DFT results

Compound; Space group; Case; Functional; Remark; Result
monoclinic zirconium oxide; -; nitrogen dopant on an oxygen site paired with the oxygen vacancy (N_{O}–V_{O}); HSE06; -; "binding energy (positive if they attract) (N_O(+2) + v_O(+2) → N_O–v_O(+4)) -0.30 eV; binding energy (positive if they attract) (N_O(-1) + v_O(+2) → N_O–v_O(+1)) 0.80 eV; binding energy (positive if they attract) (N_O(-1) + v_O(+1) → N_O–v_O(0)) 0.47 eV; binding energy (positive if they attract) (N_O(-1) + v_O(0) → N_O–v_O(-1)) 0.14 eV"
wurtzite gallium(III) nitride; P63mc; carbon dopant on a nitrogen site paired with a fluorine dopant on a nitrogen site (C_{N}–F_{N}); HSE06; -; "binding energy (positive if they attract) (C_N(0) + F_N(+2) → C_N–F_N(+2)) 0.29 eV; binding energy (positive if they attract) (C_N(-1) + F_N(+2) → C_N–F_N(+1)) 1.03 eV; binding energy (positive if they attract) (C_N(-1) + F_N(0) → C_N–F_N(-1)) 0.33 eV"
monoclinic hafnium dioxide; -; sulfur dopant on an oxygen site paired with a fluorine interstitial (S_{O}–F_{i}); HSE06; "S_O–F_i(+6) can rearrange into a lower defect; S_O–F_i(+6) may not be converged; S_O–F_i can rearrange into a lower defect; the host may rearrange around S_O(+6); S_O(+6) may not be converged; the host may rearrange around F_i(0); F_i can rearrange into a lower defect"; binding energy (positive if they attract) (S_O(+6) + F_i(0) → S_O–F_i(+6)) 1.97 eV
quartz (silicon dioxide); P3221; gallium dopant on a silicon site paired with a magnesium dopant on a silicon site (Ga_{Si}–Mg_{Si}); r2SCAN; the host may rearrange around Mg_Si(0); "binding energy (positive if they attract) (Ga_Si(0) + Mg_Si(0) → Ga_Si–Mg_Si(0)) 1.68 eV; binding energy (positive if they attract) (Ga_Si(-1) + Mg_Si(0) → Ga_Si–Mg_Si(-1)) 0.75 eV"
α-aluminium oxide; R-3c; chlorine dopant on an oxygen site paired with a silicon dopant on an aluminum site (Cl_{O}–Si_{Al}); r2SCAN; -; "binding energy (positive if they attract) (Cl_O(+1) + Si_Al(+1) → Cl_O–Si_Al(+2)) -0.45 eV; binding energy (positive if they attract) (Cl_O(+1) + Si_Al(-1) → Cl_O–Si_Al(0)) 1.48 eV"
rhombohedral lanthanum aluminum oxide; -; nitrogen dopant on an oxygen site paired with the aluminum vacancy (N_{O}–V_{Al}); PBE0; -; "binding energy (positive if they attract) (N_O(+3) + v_Al(-2) → N_O–v_Al(+1)) 5.41 eV; binding energy (positive if they attract) (N_O(0) + v_Al(-3) → N_O–v_Al(-3)) -0.10 eV; binding energy (positive if they attract) (N_O(-1) + v_Al(-3) → N_O–v_Al(-4)) -1.00 eV"
HfZrO4 (hafnium zirconate); Pc; lanthanum dopant on a hafnium site paired with a strontium dopant on a hafnium site (La_{Hf}–Sr_{Hf}), ordered alloy phase; PBE0; -; "binding energy (positive if they attract) (La_Hf(0) + Sr_Hf(0) → La_Hf–Sr_Hf(0)) 0.22 eV; binding energy (positive if they attract) (La_Hf(-1) + Sr_Hf(-2) → La_Hf–Sr_Hf(-3)) -0.44 eV"
β-carborundum; -; boron dopant on a silicon site paired with a carbon-on-silicon antisite (B_{Si}–C_{Si}); r2SCAN; -; binding energy (positive if they attract) (B_Si(-1) + C_Si(0) → B_Si–C_Si(-1)) -0.04 eV